First-principles data

| Compound | System | Method | Remark | Result |
|---|---|---|---|---|
| a-InGaZnO (In:Ga:Zn = 1:3:2) | O atom (of a hydroxyl; neighbours Ga at 1.86 Å (which has 4 O), In at 2.13 Å (5 O); H at 0.973 Å; 0.97 Å from the defect) at interstitial H (charge +1; as a hydroxyl; nearest metals Ga at 2.3 Å, Zn at 2.7 Å, In at 2.7 Å, Ga at 2.9 Å and In at 2.9 Å), 1 eV line broadening, absolute energy scale set by the measured peak of ZnO | LAK with a full core hole on r2SCAN geometries | such values missed their lab check; a learned potential made the glass | O K-edge absorption threshold (taken at a cross-section of 0.25 Mb) 534.29 eV; normalized first moment of the O K-edge XAS spectrum over 528–548 eV 539.36 eV; O K-edge NEXAFS peak energy (sole peak) 536.9 eV |
| amorphous ternary oxide containing indium and zinc in a mole ratio of 1 to 1 | O atom (of a hydroxyl; neighbours In at 2.19 Å (which has 5 O), In at 2.48 Å (6 O), In at 2.56 Å (6 O); H at 0.969 Å; 0.97 Å from the defect) at interstitial H (charge +1; as a hydroxyl; nearest metals Zn at 2.3 Å, Zn at 2.5 Å, In at 2.6 Å, Zn at 2.9 Å and In at 2.9 Å), 1 eV line broadening, absolute energy scale set by the measured peak of ZnO | r2SCAN with a full core hole | such values missed their lab check; a learned potential made the glass | O K-edge absorption threshold (taken at a cross-section of 0.25 Mb) 532.67 eV; normalized first moment of the O K-edge XAS spectrum over 528–548 eV 538.77 eV; O K-edge XAS peak position (1st of 3 peaks) 534.9 eV; absorption peak position E_peak at the O K edge (peak 2 of 3) 538.5 eV; hν at O K-edge XAS peak 3 of 3 543.6 eV |
| amorphous In-Ga-Zn oxide (In:Ga:Zn = 1:1:2) | O atom (neighbours Ga at 1.81 Å (which has 4 O), In at 2.04 Å (5 O), In at 2.17 Å (6 O)), defect-free, quenched sample 4, rearranged to a lower form, 1 eV broadening, energy scale calibrated to ZnO's measured peak | r2SCAN with half a core hole | such values missed their lab check; a learned potential made the glass | O K-edge absorption threshold (taken at a cross-section of 0.25 Mb) 531.98 eV; normalized first moment of the O K-edge XAS spectrum over 528–548 eV 538.82 eV; O K-edge XAS peak position (1st of 2 peaks) 535.5 eV; absorption peak position E_peak at the O K edge (peak 2 of 2) 540.5 eV |
| amorphous InGaZnO4 with a low mass density of 5.53 g cm⁻³ | O atom (neighbours Zn at 1.91 Å (which has 4 O), Ga at 1.94 Å (5 O), In at 2.06 Å (5 O)), defect-free, melt-quenched sample 1, broadened by 1 eV, energy scale aligned to the experimental peak of ZnO | r2SCAN with a full core hole | such values missed their lab check; a learned potential made the glass | O K-edge absorption threshold (taken at a cross-section of 0.25 Mb) 531.18 eV; normalized first moment of the O K-edge XAS spectrum over 528–548 eV 538.65 eV; O K-edge XAS peak position (1st of 4 peaks) 534.6 eV; absorption peak position E_peak at the O K edge (peak 2 of 4) 539.0 eV; hν at O K-edge XAS peak 3 of 4 541.4 eV; 4th peak energy in O K-XANES (of 4 peaks) 546.5 eV |
| a-InGaZnO (In:Ga:Zn = 10:1:1) | mean spectrum of 8 random O atoms, defect-free, melt-quenched sample 1, broadened by 1 eV, energy scale aligned to the experimental peak of ZnO | r2SCAN with half a core hole | such values missed their lab check; a learned potential made the glass | O K-edge absorption threshold (taken at a cross-section of 0.25 Mb) 531.34 eV; normalized first moment of the O K-edge XAS spectrum over 528–548 eV 538.43 eV; O K-edge XAS peak position (1st of 2 peaks) 533.4 eV; absorption peak position E_peak at the O K edge (peak 2 of 2) 538.2 eV |
| a-InGaZnO (In:Ga:Zn = 2:1:2) | O atom (neighbours Zn at 1.92 Å (which has 4 O), Zn at 1.94 Å (4 O), In at 2.01 Å (4 O); 3.12 Å from the defect) at an O vacancy (charge +2; the missing O was bonded to 3 In; nearest metals In at 2.5 Å, In at 2.5 Å, In at 2.5 Å, In at 3.3 Å and Zn at 3.4 Å), 1 eV line broadening, absolute energy scale set by the measured peak of ZnO | LAK with a full core hole on r2SCAN geometries | such values missed their lab check; a learned potential made the glass; includes a lasting rearrangement of the glass | O K-edge absorption threshold (taken at a cross-section of 0.25 Mb) 529.94 eV; normalized first moment of the O K-edge XAS spectrum over 528–548 eV 538.16 eV; O K-edge XAS peak position (1st of 3 peaks) 530.3 eV; absorption peak position E_peak at the O K edge (peak 2 of 3) 536.0 eV; hν at O K-edge XAS peak 3 of 3 542.6 eV |
| a-InGaZnO (In:Ga:Zn = 1:3:6) | O atom (neighbours Ga at 1.85 Å (which has 4 O), Zn at 1.93 Å (4 O), Zn at 1.99 Å (4 O), Zn at 2.13 Å (4 O)), defect-free, melt-quenched sample 4, broadened by 1 eV, energy scale aligned to the experimental peak of ZnO | LAK with a full core hole on r2SCAN geometries | such values missed their lab check; a learned potential made the glass | O K-edge absorption threshold (taken at a cross-section of 0.25 Mb) 532.79 eV; normalized first moment of the O K-edge XAS spectrum over 528–548 eV 538.50 eV; O K-edge XAS peak position (1st of 2 peaks) 535.2 eV; absorption peak position E_peak at the O K edge (peak 2 of 2) 537.3 eV |
| a-InGaZnO (In:Ga:Zn = 5:1:6) | O atom (neighbours Zn at 1.98 Å (which has 4 O), In at 2.03 Å (4 O), In at 2.31 Å (7 O), In at 2.35 Å (6 O)), defect-free, melt-quenched sample 2, broadened by 1 eV, energy scale aligned to the experimental peak of ZnO | LAK with a full core hole on r2SCAN geometries | such values missed their lab check; a learned potential made the glass | O K-edge absorption threshold (taken at a cross-section of 0.25 Mb) 530.58 eV; normalized first moment of the O K-edge XAS spectrum over 528–548 eV 538.57 eV; O K-edge XAS peak position (1st of 3 peaks) 533.0 eV; absorption peak position E_peak at the O K edge (peak 2 of 3) 538.2 eV; hν at O K-edge XAS peak 3 of 3 546.1 eV |